r2SCAN on HSE06 geometries gives the (Sc<sub>Mg</sub> + Va<sub>Mg</sub>) complex in MgO (charge 0, spin 1/2, about Cs symmetry, nucleus: Sc with 6 O at 2.03 to 2.18 Å, part of the defect, 4.59 Å from the atom with the most spin) (remark: HSE06, which gave the structure, may spread the hole too far) a Voronoi atomic spin population ρ of 0.000 electrons.
r2SCAN on HSE06 geometries gives Be on Ga's site next to Fe on Ga's site in wurtzite GaN (P63mc) (charge -1, spin 5/2, about C1 symmetry, nucleus: Ga with 4 N at 1.95 Å, 3.17 Å from the atom with the most spin) a C<sub>Q</sub>(⁶⁹Ga) of 2.65 MHz and a Voronoi atomic spin population ρ of 0.010 electrons.
TASK on r2SCAN geometries predicts that heavily arsenic-doped SnO<sub>2</sub> (P42/mnm) with 2.08% tin-site substitution (5.7×10²⁰ cm⁻³) (periodic dopants in the neutral charge state, lattice vectors of the r2SCAN-relaxed undoped host, spin-orbit effects omitted) (remark: not checked against measurements) has an electron Fermi energy referenced to the conduction band edge of 0.759 eV.
PBEsol on HSE06 geometries gives the (Al<sub>Ti</sub> + H<sub>i</sub>) complex in tetragonal SrTiO<sub>3</sub> (charge +1, spin 1/2, about C1 symmetry, nucleus: H with 1 O at 0.97 Å and 2 Sr at 2.44 to 2.46 Å, part of the defect, 2.55 Å from the atom with the most spin) (remark: some of the distortion may be the host's own) an A<sub>iso</sub>(¹H) of 0.14 MHz, a ¹H dipolar hyperfine coupling T (A∥ = a<sub>iso</sub> + 2T) of 3.70 MHz and a Voronoi atomic spin population ρ of -0.003 electrons.
r2SCAN-D4/SMD//B3LYP-D4 predicts that the Si-H cleavage reaction between the NH<sub>2</sub>O⁻ anion and SiGe in aqueous media (cluster model: Si(GeH<sub>3</sub>)<sub>3</sub>-H) (3 extra explicit H2O, [etchant] = 1 M, associative alternative to the lowest pathway found) (remark: this method missed its lab check; the vibrations don't confirm a saddle) has a Gibbs free energy of activation ΔG‡ at 25 °C for the greatest climb from the reactants or any previously reached minimum of 64.9 kJ mol⁻¹.
HSE06 predicts that the (Nb<sub>Hf</sub> + O<sub>i</sub>) complex in monoclinic HfO<sub>2</sub> (P2<sub>1</sub>/c) (spin-1/2 center with charge -2 and roughly C1 symmetry) has a total hafnium spin population of 0.03 electrons, a total niobium spin population of 0.79 electrons and a total oxygen spin population of 0.19 electrons.
ωB97M-V//ωB97X-D3(BJ) gives the gas-phase protolysis Ta(CH3O)Cl4 + CH3OH → Ta(CH3O)2Cl3 + HCl (remark: this method missed its lab check on transition metals' reaction enthalpies) a molar reaction enthalpy Δ<sub>r</sub>H at T = 298 K of -28.1 kJ mol⁻¹, a Gibbs free energy of the products relative to the reactants at 100 °C and 1 bar of -17.6 kJ mol⁻¹, a Gibbs free energy of the products relative to the reactants at 200 °C and 1 bar of -14.6 kJ mol⁻¹, a Gibbs free energy of the products relative to the reactants at 300 °C and 1 bar of -11.6 kJ mol⁻¹ and a Gibbs free energy of the products relative to the reactants at 400 °C and 1 bar of -8.7 kJ mol⁻¹.
harmonic transition-state theory on rev-vdW-DF2 predicts that the reaction Ni(dmap)2* → Ni(CH3N(CH3)CH2C(CH3)O)(dmap)* + H* on Al-terminated Ni2Al3(10-11) (dmap: 1-dimethylamino-2-propoxide) (remark: this method missed its lab check on barriers; a bond is so stretched that an adsorbate may be little more than its pieces) has a 300 °C reverse rate constant per site at unit coverages, log10(k/s⁻¹) of 2.9.